At the RPBE against the same mixture level, Y6Bi5Te7 (C222, No. 21) (compare: mixture) shows a ΔE_RPBE vs. competing-phase mixture of 41 meV atom⁻¹.
According to RPBE against the same mixture relaxed again, Ba2SrC6F5 (P-6m2, No. 187) (compare: mixture) has a ΔE_RPBE vs. competing-phase mixture of 80 meV atom⁻¹.